DFT results

AlB3N4 (Pmm2) | PBE0@PBE | calculated band gap: 4.65 eV